Calculated properties

| formula | system | method | remark | transition level (+/-) below E<sub>c</sub> [eV] | transition level (+/-) above E<sub>v</sub> [eV] |
|---|---|---|---|---|---|
| N occupying the oxygen site in underdense a-InGaZnO<sub>4</sub> (ρ = 5.24 g cm⁻³) | O site originally coordinated by Ga (1.87 Å) and two In (2.11 and 2.15 Å) | HISS | a learned potential made the glass; not checked against measurements, and a related check on crystals missed; one site in one model | 1.56 | 1.88 |